We ran PBE on ordered Mg₀.₃₇₅Zn₀.₆₂₅O [No. 6] and found that its formation energy per atom is -1.87 eV per atom.
When ZrTiO4 [P-4m2] is calculated with PBE, the formation energy per atom is -3.27 eV per atom. Experiment gives ZrTiO4 (Pbcn) a formation enthalpy of -2024.1 kJ/mol, or -3.4964 eV/atom (298 K).
We ran vdW-DF on Co₃TlN [No. 221] (spins ferromagnetic) and found that its formation energy per atom is 0.21 eV per atom.
We ran MACE-MPA-0 (machine-learned potential) on CoBC [No. 187] and found that its formation energy per atom is 0.27 eV per atom.